CaPbS2 in I41/amd by vdW-DF-cx → magnetic moment per atom 0.00 μB/atom